GGA-PBE gives the (001) surface of ZnAs (Pbca) (7.6 Å film) a calculated min. direct gap of 0.965 eV.
RPBE predicts that the (010) surface of K2PtS2 (Immm) (6.9 Å film) has a calculated min. direct gap of 1.506 eV.